B1 ZnO, initial structure: rock salt / AM05 / total-energy difference E − E_P42/mmc -201.7 meV atom⁻¹